When monoclinic SmB₃O₆ [C2/c] is calculated with HSE06 (remark: 4f levels left out), the theoretical minimum direct energy gap is 7.54 eV and the theoretical E_gap with SO coupling is 7.43 eV.